DFT results

2H-MoS2 (space group No. 194), C on the S site next to Cl on the S site, 2H polytype, at the measured lattice, charge -1, atom: Cl with 3 Mo at 2.56 Å, 1 C at 2.81 Å and 8 S at 3.19 to 3.30 Å, part of the defect; r²SCAN ΔSCF (remark: such values missed their lab check, which had only other elements); Cl 2p core-level binding energy shift relative to substitutional Cl on the S site in charge state +1: -1.75 eV; initial-state contribution to the Cl 2p core-level shift relative to substitutional Cl on the S site in charge state +1: -1.63 eV; final-state component of the Cl 2p CLS (vs. Cl_S with q = +1): -0.12 eV
4H-SiC (space group No. 186), Be on the Si site next to Cl on the C site, 4H polytype, charge +1, on the C site with 4 Si at 1.89 Å and the Si site with 4 C at 1.89 to 1.90 Å, atom: Cl with 1 Be at 2.25 Å and 3 Si at 2.25 to 2.30 Å, part of the defect; r²SCAN ΔSCF (remark: such values missed their lab check, which had only other elements); Cl 2p core-level binding energy shift relative to substitutional Cl on the C site in charge state +3: -1.04 eV; initial-state contribution to the Cl 2p core-level shift relative to substitutional Cl on the C site in charge state +3: -1.11 eV; final-state component of the Cl 2p CLS (vs. Cl_C with q = +3): 0.07 eV
cuprite (Cu2O), Cl on the O site next to interstitial H, charge 0, atom: Cl with 5 Cu at 2.19 to 2.77 Å, part of the defect; r²SCAN ΔSCF (remark: such values missed their lab check, which had only other elements); Cl 2p core-level binding energy shift relative to substitutional Cl on the O site in charge state +1: -3.24 eV; initial-state contribution to the Cl 2p core-level shift relative to substitutional Cl on the O site in charge state +1: -3.17 eV; final-state component of the Cl 2p CLS (vs. Cl_O with q = +1): -0.07 eV
zinc-blende ZnS, Cl on the S site next to Na on the Zn site, charge 0, atom: Cl with 3 Zn at 2.50 Å and 1 Na at 2.55 Å, part of the defect; r²SCAN ΔSCF (remark: such values missed their lab check, which had only other elements); Cl 2p core-level binding energy shift relative to substitutional Cl on the S site in charge state +1: -0.39 eV; initial-state contribution to the Cl 2p core-level shift relative to substitutional Cl on the S site in charge state +1: -0.59 eV; final-state component of the Cl 2p CLS (vs. Cl_S with q = +1): 0.20 eV